compound & space group & case & theory & remark & result \\
\hline
In2O3 in the Ia-3 structure with 2.08% substitution of O by Br (9.5×10²⁰ cm⁻³) & - & periodic array of neutral dopants, at the undoped r2SCAN lattice, no spin-orbit coupling & HSE06 on r2SCAN geometries & this method missed its lab check & computed change in E_g with doping (host-like valence edge to host-like conduction edge) -0.076 eV \\
stibnite Sb2S3 & Pnma & C on S's site, on the 4c site with 3 Sb neighbours at a mean 2.72 Å & DD-RSH-CAM & an unsure finite-size correction & (6+/2+) level relative to the valence band maximum 0.70 eV; (6+/2+) level's depth below the conduction band minimum 1.12 eV \\